Computed values

With DFT (r2SCAN), we obtain for a (001)-oriented surface of NbSi [P213, cubic] (5.0 Å thick) a work function φ of 3.86 eV.